First-principles data

FeNi$_{4}$Zn$_{3}$ intermetallic in P4/mmm, No. 123, +1% (001) biaxial strain by SevenNet-l3i5 (machine-learned potential) => volume per atom 12.0 Å³ per atom